First-principles data

Q: What does PET-MAD, on structures that it relaxed and DFT didn't give for the (100) face of osbornite (titanium mononitride) (remark: on (100), O next to Ti, H to N)?
A: The machine-learned force field (MLFF) energy of side-by-side H2O dissociation products at MLFF-optimized geometries is -0.23 eV.

Q: What does PET-MAD, on structures that it relaxed and DFT didn't give for the (11-20) face of V4Ge2C [P-62m, No. 189] (remark: on the VGe side of (11−20), next to V)?
A: The machine-learned force field (MLFF) energy of side-by-side H2O dissociation products at MLFF-optimized geometries is -2.62 eV.

Q: What does PET-MAD, on structures that it relaxed and DFT didn't give for the (001) face of BaNb7O9 [P4/mmm, No. 123] (remark: on the BaO side of (001), O next to Ba, H to O)?
A: The machine-learned force field (MLFF) energy of side-by-side H2O dissociation products at MLFF-optimized geometries is -1.32 eV.

Task: estimate the PET-MAD, on structures that it relaxed and DFT didn't result for the (100) face of cubic zirconium mononitride (remark: on (100), O next to Zr, H to N).
Answer: machine-learned force field (MLFF) energy of side-by-side H2O dissociation products at MLFF-optimized geometries -0.63 eV

Q: What does PET-MAD, on structures that it relaxed and DFT didn't give for the (112) face of D022 tantalum trialuminide (remark: on (112), O next to Ta, H to Al and Ta)?
A: The machine-learned force field (MLFF) energy of side-by-side H2O dissociation products at MLFF-optimized geometries is -1.27 eV.